First-principles data

## O vacancy with added H and OH near the interface of SiO2 on Si0.75Ge0.25(001) strained to Si, 0.3 Å into the Si0.75Ge0.25 from interface 1
HSE06 results
remark: one site in one model
total spin magnetic moment (q = 0): 0.00 μB

## extra germanium atom in an interstitial position near the boundary between HfO2/SiO2 and the (001) face of Si0.75Ge0.25 strained to match silicon, 1.4 Å into the amorphous SiO2 from interface 4, the lower (001) face of Si0.75Ge0.25 against SiO2, bonded to 3 O at charge +2, bonded to 1 H + 1 O + 2 Si at charge 0
HSE06 results
remark: one site in one model
total spin magnetic moment (q = +2): 0.00 μB
shortest bond length of the Ge atom, to O, charge state +2: 1.918 angstrom
IAO charge on the germanium atom (q = +2): 0.94 e

## interstitial H near the interface of nitrided SiO2 on 4H-SiC(11-20), 0.2 Å into the 4H-SiC from interface 1, bonded to 1 N at charge +1, bonded to 1 Si at charge -1
HSE06 results
remark: one site in one model
total spin magnetic moment (q = -1): 0.00 μB
shortest bond length of the H atom, to Si, charge state -1: 1.666 angstrom
IAO charge on the hydrogen atom (q = -1): -0.28 e

## an O vacancy with added NH near the interface of amorphous HfO2 on amorphous SiO2, 5.5 Å into the amorphous SiO2 from interface 1
HSE06 results
remark: one site in one model
total spin magnetic moment (q = +1): 1 μB
largest atomic Hirshfeld spin population, on N, charge state +1: 0.66 μB

## isolated B atom on free-standing pristine single-layer 1H-WS2, at the transition state for passing through
HSE06-D3(BJ) on r2SCAN+rVV10 geometries results
remark: bonds of the sheet break open
total magnetic moment: 1 μB
theoretical band gap at Γ for a periodic sheet of 81 atoms: 0.82 eV

## interstitial O near the interface of Al2O3 on cation-terminated In0.5Ga0.5As(001), 0.8 Å into the In0.5Ga0.5As from interface 2, the lower cation-terminated (001) face of In0.5Ga0.5As against Al2O3, bonded to 1 As + 1 In at charge 0, bonded to 1 Ga + 2 In at charge -2
HSE06 results
remark: one site in one model
total spin magnetic moment (q = 0): 0.00 μB
shortest bond length of the O atom, to As, charge state 0: 1.746 angstrom
IAO charge on the oxygen atom (q = 0): -0.82 e

## O_i near the interfaces of the HfO2/SiO2/Si(110) stack, 4.0 Å into the amorphous HfO2 from interface 3, the second interface of SiO2 with HfO2, bonded to 2 Hf + 1 O at charge 0, bonded to 3 Hf at charge -2
HSE06 results
remark: one site in one model
total spin magnetic moment (q = 0): 0.00 μB
nearest-neighbour distance of the O atom (O–O), q = 0: 1.457 angstrom
IAO charge on the oxygen atom (q = 0): -0.46 e

## interstitial H near Si3N4 on polar GaN faces, 4.7 Å into the amorphous Si3N4 from interface 2, the N face, (000-1), of GaN against Si3N4, bonded to 1 N at charge +1, bonded to 1 Si at charge -1
HSE06 results
remark: one site in one model
total spin magnetic moment (q = -1): 0.00 μB
shortest bond length of the H atom, to Si, charge state -1: 1.437 angstrom
IAO charge on the hydrogen atom (q = -1): -0.17 e

## interstitial O near the interface of SiO2 on the polar faces of Al0.25Ga0.75N, 0.4 Å into the amorphous SiO2 from interface 2, the N face, (000-1), of Al0.25Ga0.75N against SiO2, bonded to 1 N + 1 Si at charge +1, bonded to 1 Al + 1 Ga + 1 Si at charge -2
HSE06 results
remark: one site in one model
total spin magnetic moment (q = -2): 0.00 μB
shortest bond length of the O atom, to Si, charge state -2: 1.670 angstrom
IAO charge on the oxygen atom (q = -2): -0.88 e

## N on Si's site near the interface of pseudomorphic Si0.75Ge0.25 on Si(001), 7.9 Å into the Si0.75Ge0.25 from interface 1, at a site bonded to 1 Ge + 3 Si
HSE06 results
remark: one site in one model
total spin magnetic moment (q = 0): 1 μB
shortest bond length of the N atom, to Si, charge state 0: 1.837 angstrom
IAO charge on the nitrogen atom (q = 0): -0.95 e
largest atomic Hirshfeld spin population, on Ge, charge state 0: 0.44 μB

## an extra Ta atom in amorphous Si2N2O, charge +1, mean over cells' lowest sites
r2SCAN results
remark: a learned potential made the glass; the guest binds to a flaw of the glass in some cells
net spin moment: 0.7 μB

## Al on Ga's site with added H near the interface of amorphous SiO2 on β-Ga2O3(-201), 2.5 Å into the β-Ga2O3 from interface 1
HSE06 results
remark: one site in one model; its depth differs with its charge
total spin magnetic moment (q = +3): 0.00 μB